{"compound": "RhNiMnSc", "space_group": "Pmmm", "method": "optB86b-vdW", "remark": "doubtful: it includes the strain energy of another functional's geometry", "energy of mixing from ScMnRh2 and ScMnNi2 in the P4/mmm structure [meV/atom]": -6.733}